Calculated properties

Hf5Al2C3 in No. 166 by PET-OMat-S (machine-learned potential) → volume 15.9 Å³/atom
SrPbCrNbO6 in No. 216 by PBE → electron effective mass m* 0.60 mₑ
La2CoZrO6 in No. 225 by PBE (remark: not the ground state; doubtful: the run may have ended in a false, metastable or unconverged electronic or spin state) → electronic DOS in a window of about ±0.2 eV centered on the Fermi energy 0.566 states/eV per atom, degree of spin polarisation around EF -71.07 %, largest on-site spin moment 2.453 μ_B
ordered In0.5Al0.5Sb in No. 156 by PET-OMat-S (machine-learned potential) → volume 33.3 Å³/atom
ordered HgTe0.5S0.5 in No. 115 by r²SCAN → volume 30.7 Å³/atom
ordered AlP0.25As0.75 in No. 160, lattice fixed to that of Ga4PAs3 by PBEsol → electron effective mass m* 0.31 mₑ
VSn2S5Se in No. 156 by HSEsol (remark: doubtful: the cells may be in different spin or electronic states, so their differences needn't come from the stated change) → largest on-site spin moment 1.611 μ_B
zirconium silicate (ZrSiO4) in No. 125, +3% shear, axes [100] and [001] by PBEsol → E(ε) − E(0) 2.787 meV/atom, σ_shear 3.047 GPa
PbGe in No. 216, -0.8% [111] uniaxial strain by LDA → electronic DOS in a window of about ±0.2 eV centered on the Fermi energy 0.163 states/eV per atom, average band velocity magnitude at EF 8.369 10⁵ m/s, E(ε) − E(0) 0.496 meV/atom, axial stress under uniaxial loading (tensile positive) -0.622 GPa
NaCl-type cadmium sulfide by revPBE+D3(BJ) (remark: doubtful: it includes the strain energy of another functional's geometry) → energy difference ΔE with respect to the zincblende phase -8.21 meV/atom
HfZr2Ti2N5 in No. 139, (110) biaxial strain, ε = -2.4% by SevenNet-0 (machine-learned potential) → E(ε) − E(0) 27.60 meV/atom, mean in-plane stress (negative in compression) -17.58 GPa
Mg3SSeTe in P3m1, at 1 GPa by WC → mh* (harmonic average over directions) 0.461 mₑ